DFT results

Crystal & Space group & Functional & Remark & Result \\
\hline
Ca₃Na₃P₂Sb & P6̄2m, #189 & mBEEF & - & m_h* (harmonic average over directions) 0.473 mₑ \\
In₂CuLiTe₃Se & Cm, #8 & DFT (r2SCAN) & - & m_h* (harmonic average over directions) 0.294 mₑ; maximum zone-centre vibrational frequency of the computational cell 347.6 cm⁻¹; E_mix (ref. LiCuIn₂Te₄ and LiCuIn₂Se₄, both I4̄2m) 7.106 meV/atom \\
AuScSr₂O₆ & Fm3̄m, #225 & DFT (PBEsol) & doubtful & m_h* (harmonic average over directions) 2.136 mₑ \\
Pb₂MgSSe₂ & P3m1, #156 & DFT (PBEsol) & doubtful: the gap is so narrow that the bands may be inverted & m_h* (harmonic average over directions) 0.196 mₑ \\
ScInY2N4 & C2/m & HLE17 & - & m_h* (harmonic average over directions) 0.712 mₑ \\
Al₂GaIn₂As₅ & I4̄m2, #119 & DFT (LDA) & - & m_h* (harmonic average over directions) 0.097 mₑ \\
AlInSTe & Pm, #6 & DFT (PBEsol) & - & m_h* (harmonic average over directions) 0.656 mₑ; G_VRH 18.25 GPa; E_VRH 45.11 GPa; maximum zone-centre vibrational frequency of the computational cell 415.4 cm⁻¹; VRH Poisson's ratio 0.236; longitudinal acoustic velocity (polycrystalline average) 3.278 km/s \\
ZnMg₃CdS₂Te₃ & Cm, #8 & SOGGA & - & m_h* (harmonic average over directions) 0.591 mₑ; E_mix (ref. CdZn₄S₂Te₃ and CdMg₄S₂Te₃, both Cm) 35.17 meV/atom \\